Computed values

Formula; Symmetry; System; Theory; Result
BiAsO3; Pc; -; r2SCAN+D4; ρ 7.06 g/cm³
BeB2CN4; Pmmn; -; HSE06; volume 10.9 Å³/atom
rocksalt chromium nitride; Fm-3m; (211)-oriented surface; r²SCAN; surface energy γ 2.65 J/m2
fluorite-type PtAl2; Fm-3m; (111) surface; r²SCAN; surface energy γ 1.29 J/m2
HfZrAu6; Pmm2; (101)-oriented surface; r²SCAN; surface energy γ 1.27 J/m2
LaGdCuTiO6; P21; -; r2SCAN+U; ρ 6.92 g/cm³
TiBeSi; P63/mmc; spin-orbit: if heavy; phonons alone in r2SCAN, at 300 K; "phonon-limited electrical resistivity at 300 K 13.24 μΩ-cm; electron mean free path λ at 300 K (r2SCAN, with any SOC correction) 16.5 nm"
Sc3TiN3; Cm; (101)-oriented surface; r²SCAN; surface energy γ 1.55 J/m2
Sc2CdZn; Fm-3m; (100)-oriented surface; r²SCAN; surface energy γ 1.48 J/m2
ZnGaAl2; P4/mmm; (100)-oriented surface; r2SCAN+rVV10; surface energy γ 0.97 J/m2
Mg2Si5O12; I222; -; r²SCAN; ε(0) 4.3
Co2Ni; Pnma; -; r²SCAN; volume 10.6 Å³/atom
vanadyl arsenate; P4/n; -; r2SCAN+rVV10; net spin moment 0.00 μB/atom
CaPtSi; P213; (110) surface; r²SCAN; surface energy γ 1.21 J/m2
SrMn2OTe2; Pmmn; -; r2SCAN+rVV10; "maximum local moment m_max 3.65 μ_B; magnetisation μ0M 0.00 T; FM stabilisation energy against the most favourable competing order -220 meV per magnetic atom"
SnAs; P63/mmc; -; r²SCAN; "ρ 6.65 g/cm³; cohesive energy 3.07 eV per atom; DOS(EF) 0.24 per eV per atom"
Au2Be; I4/mmm; (001)-oriented surface; LDA; surface energy γ 1.12 J/m2
Ag2BeGeTe4; I-42m; -; HSE06; volume 28.8 Å³/atom
SmBiAl2Mo2O12; P-3; -; r2SCAN+U; K0 158 GPa
Fe9Te8; Fm-3m; -; r²SCAN; "ρ 6.35 g/cm³; decomposition energy (negative if stable) 108 meV/atom; cohesive energy 3.56 eV per atom; DOS(EF) 0.46 per eV per atom"
MgIrH2; P4/mmm; (101)-oriented surface; PBEsol; surface energy γ 1.20 J/m2
Ca3Al2Ge3O12; C2; -; r²SCAN; volume 11.9 Å³/atom
Nb2CuC MAX phase; -; -; PBEsol; formation energy from the elements -0.24 eV per atom
praseodymium orthotantalate; C2/c; -; HSE06; formation energy from the elements -3.31 eV per atom